According to r²SCAN, La2Cr2SiO9 in #12 has a largest spin moment on one atom of 2.340 μB.
At the TASK level, BaPbTi2O6 in #123 (remark: doubtful) shows a mean electron effective mass of 0.73 m_e.